First-principles data

1. ZnSi7P2 in P-4m2, no. 115, temperature: 300, grain: 20: Boltzmann equation in r²SCAN κ_l,avg (300 K, phonon BTE, r2SCAN) 37.97 W m⁻¹ K⁻¹, lattice thermal conductivity along the least conductive direction at room temperature (BTE, r2SCAN) 19.97 W m⁻¹ K⁻¹, lattice thermal conductivity anisotropy ratio κ_max/κ_min at room temperature (BTE, r2SCAN) 2.35, average phonon broadening relative to mode frequency at room temperature from the BTE with the r2SCAN functional 0.45 %, Wigner coherence term as a fraction of the total lattice thermal conductivity at room temperature (r2SCAN, Boltzmann transport) 1.10 %, r2SCAN orientationally averaged lattice thermal conductivity κ_lat for 20 nm grains at room temperature 7.31 W m⁻¹ K⁻¹
2. AlInNb6 in Pm-3, no. 200: r²SCAN bulk modulus K 163 GPa
3. GeTe2 in I-42d: HSE06 calculated bandgap 1.10 eV [measured: GeTe2 (phase not stated): optical gap 0.82 eV (film, annealed at 100 °C, partly crystallised, Tauc plot)]
4. WV4B2P2 in Cmce, no. 64: GGA-PBEsol calculated bandgap 0.00 eV
5. LiCdInP2 in P-4m2: r²SCAN magnetic moment 0.00 Bohr magnetons per atom
6. GeS2 in I-42d, temperature: 300: Boltzmann equation in the hybrid HSE06 average lattice thermal conductivity at room temperature (HSE06) 7.8 W m⁻¹ K⁻¹, HSE06-BTE phonon thermal conductivity at room temperature, minimised over all directions 7.20 W m⁻¹ K⁻¹, HSE06 Boltzmann-transport lattice thermal conductivity anisotropy (highest/lowest direction) at room temperature 1.24, HSE06-BTE average phonon linewidth normalized by frequency at room temperature 0.64 %, κ_C/(κ_P + κ_C) at room temperature (phonon BTE, HSE06) 1.05 %
7. GaPbSbO6 in P4_2nm, no. 102, temperature: 300, bands: hse06, carriers: electrons, doping: 19: perturbation theory (r²SCAN) electronic dielectric constant supplied to AMSET 5.0
8. chalcopyrite BeGeN2, temperature: 300, bands: hse06, carriers: holes, doping: 19: phonons at Γ and the response to a field (r²SCAN) zero-frequency dielectric constant ε(0) given to AMSET 9.1, effective energy of the polar optical phonons 101 meV
9. YBO3 in R-3c, no. 167, temperature: 300, grain: 20: Boltzmann equation in PET-MAD, on a structure that the potential relaxed and DFT didn't coherence (tunnelling) conductivity normalised to total κ_L at room temperature (BTE, MLIP force constants) 5.47 %, proportion of heat-carrying phonon scattering due to 4-phonon interactions at room temperature (Peierls-Boltzmann equation, machine-learning force field) 7.2 %, MFP below which phonons contribute 50% of κ_lat at room temperature (ML potential, BTE) 14.5 nm, BTE-calculated a-axis lattice thermal conductivity κ_L at room temperature using a machine learning potential (MLP) 6.70 W m⁻¹ K⁻¹, κ_lat along the b axis at room temperature from the phonon Boltzmann equation with a machine-learned potential 6.70 W m⁻¹ K⁻¹, c-axis κ_lat at room temperature from Boltzmann transport with a machine-learned force field 7.25 W m⁻¹ K⁻¹
10. MoGaF6 in R-3, no. 148, temperature: 300: Boltzmann equation in r²SCAN+U+rVV10 (remark: without scattering by spins) isotropic average of κ_ph (300 K, r²SCAN+U including dispersion interactions) 11.9 W m⁻¹ K⁻¹, minimum over directions of the lattice thermal conductivity κ_l at room temperature from Boltzmann transport using r2SCAN with a Hubbard U correction 10.43 W m⁻¹ K⁻¹, lattice thermal conductivity anisotropy κ_max/κ_min at room temperature (r2SCAN+U, BTE) 1.43
11. Na3BiSb2Se6 in P-1, (10-1) surface: r²SCAN ionisation energy 5.18 eV
12. SnInPt4Hf2 in P-3m1, no. 164: Meep, on r²SCAN dense-line contrast of the mask 95.0 %, mask-induced best-focus difference between two pitches 6.6 nm
13. GaSe in Fd-3m: HSE06 calculated direct band gap 3.31 eV, density 2.46 g/cc [measured: GaSe (hexagonal, P63/mmc): density 5.03 g/cm³; GaSe (phase not stated): smallest direct gap 2.0 eV (single crystal, 298 K, E0 reflection peak at zone centre, same for both polarizations)]
14. Sb5Te4 in P-3m1, no. 164: r²SCAN rms electron velocity at the Fermi level 6.73 10⁵ m/s, unscreened plasma frequency along a 4.41 eV, ω_p (E ∥ b) 4.41 eV, intraband plasma frequency for c-axis polarisation 3.07 eV
15. MgPo in F-43m, no. 216: perturbation theory (r²SCAN) electronic dielectric constant supplied to AMSET 6.1
16. IrRh8Ru2V in Pmm2, no. 25: r²SCAN magnetic moment 0.00 Bohr magnetons per atom
17. Bi12TiO20 in I23: r²SCAN with independent particles and HSE06's gap, at 589 nm birefringence at 589 nm (if below the direct band gap) 0.000, refractive index n at 589 nm (below the direct band gap) 2.40
18. Ag2MgGeTe4 in I-4, temperature: 900, bands: hse06, carriers: holes, doping: 19: strained cells' levels (r²SCAN, without spin-orbit coupling) DP constant for holes 1.8 eV
19. SnTiBiTlO6 in F-43m, no. 216: r²SCAN formation energy per atom -1.78 eV per atom
20. FeF4 in I4_1/a, no. 88: r²SCAN+U magnetic moment 0.00 Bohr magnetons per atom
21. BiCu in Pmma, no. 51: r²SCAN+rVV10 magnetic moment 0.00 Bohr magnetons per atom
22. PdSiS in P213: r²SCAN+rVV10 bulk modulus K 134 GPa
23. Ga4SnGeTe2 in I-42m: HSE06 calculated bandgap 0.73 eV
24. Al4Cu in P4/nmm, no. 129: r²SCAN density 3.77 g/cc, energy above the convex hull of competing phases 39 meV per atom, cohesive energy 3.74 eV per atom, density of states at the Fermi level 0.29 per eV per atom
25. WVO4 in P-1, no. 2, gap: HSE06, wavelength: 633, thickness: 200: r²SCAN+U with independent particles and HSE06's gap, where absorption reaches 1 per μm (remark: by direct transitions alone, 0.14 eV above the indirect gap) threshold energy hν for an absorption coefficient of 1 per micron 1.37 eV
26. ZnMg8N6 in P6_3/mcm, no. 193: HSE06 calculated direct band gap 2.20 eV, density 3.08 g/cc, energy above the convex hull of competing phases 53 meV per atom
27. Na2N in Fmmm, no. 69: rev-vdW-DF2 magnetic moment 0.00 Bohr magnetons per atom
28. Bi2La in Cmce, no. 64: r²SCAN+rVV10 G 24 GPa, elastic modulus (E) 64 GPa
29. IrNiFe2TaTi3As4 in Pmm2, no. 25: HSE06 calculated bandgap 1.06 eV
30. CsGe8H in P2_1/m, no. 11: r²SCAN density 5.01 g/cc, energy above the convex hull of competing phases 36 meV per atom, cohesive energy 3.45 eV per atom
31. RbCs2O in P-3m1, no. 164: r²SCAN, for the best-conducting or the mean polarisation (remark: above a zero of ε1 at 1.22 eV that is too damped to count) lowest plasmon energy (best-conducting or mean polarization) 2.15 eV
32. SnGeSi2 in I-42d, no. 122: HSE06 BTE-calculated κ_latt in the direction of easiest heat flow at room temperature (DFT-HSE06) 59.10 W m⁻¹ K⁻¹